{"formula": "adsorbate-free Y2O3(111) in the bixbyite structure", "case": "surface Y atom (bonded to 5 O, and to O of the adsorbate; 0.8 Å below the adsorbate-free surface's top heavy atom; one of 2 alike) beside reacted EtOH (split into C2H5O (on Y) and H (on O)), adsorbate coverage of 0.52 per nm²", "xc": "PBEsol ΔSCF on r2SCAN+rVV10 geometries", "remark": "its lab check passed, but had no case like this; its calibration, in a metal, may not carry over; other products may be lower; less sure for a transition metal in a compound", "EB(Y 3d5/2) (adsorbate-free surface E_vac = 0, calibrated to one experimental line) [eV]": 160.96}